Relaxed structures from a DFT study of the reaction O-SiH(NMe2)2* + tBuOH → O-SiH(NMe2)(OtBu)* + HNMe2 (co-reactant's ligand exchange; following O-H* + SiH(NMe2)3 → O-SiH(NMe2)2* + HNMe2; the grafted Si is bonded to one O of the surface) on α-cristobalite SiO2(101) with 4.9 single silanols per nm²

They can include metastable forms, forms that only their symmetry keeps from distorting, and reference structures, such as a clean host or a free molecule. Many lattices were held, and may come from another functional. Learned potentials proposed many of the starting structures, and made any amorphous part.

A slab (6 C, 31 H, 1 N, 65 O and 33 Si atoms), relaxed in r2SCAN+rVV10 with the first 40 atoms held:
136
Lattice="12.8567 0 0 -2.0524 12.6918 0 0 0 27.5" pbc="T T F"
H 7.08 2.814 6
H 3.353 5.987 6
H -0.375 9.16 6
H 8.755 12.333 6
H 1.73 0.184 6.474
H 10.859 3.357 6.474
H 7.132 6.53 6.474
H 3.405 9.703 6.474
O 5.86 1.102 7.332
O 2.133 4.275 7.332
O 11.262 7.448 7.332
O 7.535 10.621 7.332
Si 6.589 2.542 7.355
Si 2.862 5.715 7.355
Si -0.866 8.888 7.355
Si 8.264 12.061 7.355
Si 2.254 0.294 7.843
O 9.266 0.518 7.774
Si 11.383 3.467 7.843
O 5.539 3.691 7.774
Si 7.656 6.64 7.843
O 1.812 6.864 7.774
Si 3.929 9.813 7.843
O 10.942 10.037 7.774
O 0 2.816 7.898
O 9.129 5.989 7.898
O 5.402 9.162 7.898
O 1.675 12.335 7.898
Si 5.232 0.017 8.345
O 2.383 1.84 8.29
Si 1.505 3.19 8.345
O 11.512 5.013 8.29
Si 10.634 6.363 8.345
O 7.785 8.186 8.29
Si 6.907 9.536 8.345
O 4.058 11.358 8.29
O 7.806 2.577 8.414
O 4.078 5.75 8.414
O 0.351 8.923 8.414
O 9.48 12.096 8.414
Si 9.107 1.721 8.849
O 10.409 2.677 8.866
Si 5.377 4.89 8.855
O 6.68 5.847 8.867
Si 1.65 8.068 8.86
O 2.957 9.018 8.866
Si 10.778 11.239 8.852
O -0.773 12.192 8.867
O 5.271 0.657 9.821
O 1.536 3.828 9.826
O 10.655 7.006 9.824
O 6.912 10.157 9.834
O 8.926 1.149 10.348
O 5.184 4.294 10.347
O 10.554 10.673 10.348
O 1.445 7.538 10.375
O 0.077 2.157 11.234
O 9.171 5.357 11.229
O 1.787 11.645 11.217
Si 4.595 0.385 11.253
Si 0.867 3.573 11.266
Si 9.976 6.765 11.262
O 5.484 8.518 11.322
Si 6.263 9.938 11.293
O 3.549 1.579 11.565
O -0.15 4.781 11.601
O 8.969 7.977 11.606
O 5.256 11.161 11.609
Si 9.403 1.378 11.877
Si 5.647 4.501 11.886
Si 1.917 7.717 11.92
Si 11.063 10.868 11.873
O -0.319 10.25 12.049
O 10.867 0.756 12.143
O 7.128 3.905 12.14
O 3.384 7.086 12.128
O 9.528 2.947 12.247
O 5.746 6.064 12.256
O -1.667 12.431 12.269
O 5.747 0.434 12.388
Si 12.417 1.121 12.376
O 2.022 3.57 12.402
Si 8.67 4.311 12.367
O 11.134 6.758 12.392
Si 4.928 7.45 12.418
O 2.029 9.268 12.373
O 7.445 9.982 12.397
Si 1.208 10.658 12.377
Si 3.34 2.685 12.731
Si -0.398 5.901 12.747
Si 5.036 12.288 12.748
O 8.34 0.621 12.828
O 4.61 3.684 12.831
O 0.863 6.906 12.848
Si 8.751 9.099 12.758
O 10.033 10.084 12.845
O -0.213 1.811 13.84
O 8.895 4.99 13.835
O 1.291 11.472 13.78
O 5.084 8.039 13.917
H 3.223 0.952 14.123
O 3.028 1.903 14.132
H 0.698 1.776 14.169
H 9.81 4.973 14.155
O -0.753 5.163 14.159
H 5.97 8.279 14.215
O 8.418 8.382 14.181
O 4.82 11.566 14.167
H -0.407 4.271 14.284
H 8.694 7.464 14.288
H 2.001 11.377 14.446
H 7.058 2.447 14.551
H 5.513 1.831 15.164
C 6.537 2.083 15.447
H 9.174 1.541 15.489
Si 4.638 12.036 15.726
O 3.011 11.869 15.942
N 7.213 0.932 16.029
H 6.492 2.91 16.168
H 0.372 11.835 16.164
C 8.599 1.21 16.367
H 5.438 11.121 16.556
H 3.634 1.297 16.701
H 1.058 10.283 16.674
H 9.084 0.318 16.772
C 0.923 11.329 16.96
H 8.656 2.003 17.124
C 2.268 11.997 17.2
C 4.14 0.781 17.521
H 5.105 1.261 17.694
H 0.323 11.366 17.872
H 3.212 10.242 18.051
C 3.023 11.286 18.314
H 3.532 0.891 18.423
H 3.98 11.774 18.521
H 2.43 11.309 19.232
